Computed values

Task: estimate the HSE06 hybrid DFT result for the Cu–Al complex (Cuᵢ–Al_Hf) in monoclinic hafnium dioxide (minimum-energy configuration at every charge state) (remark: not checked against measurements).
Answer: relaxation volume (charge +2, Fermi level at the valence band top) 1.3 Å³, relaxation volume (charge +2, Fermi level at the conduction band bottom) 1.4 Å³, slope of the formation energy with tensile biaxial strain in the (001) plane (charge +2, Fermi level at the valence band top) 49 meV/% and slope of the formation energy with tensile strain under uniaxial stress along [100] (charge +2, Fermi level at the valence band top) 14 meV/%

Q: What does HSE06 hybrid DFT give for the vacancy–S complex (v_Si–S_C) in 4H-silicon carbide (minimum-energy configuration at every charge state) (remark: the spin is unsure; not checked against measurements)?
A: The relaxation volume (charge 0) is 7.5 Å³, the slope of the formation energy with tensile biaxial strain in the (001) plane (charge 0) is -215 meV/% and the slope of the formation energy with tensile strain under uniaxial stress along [100] (charge 0) is -85 meV/%.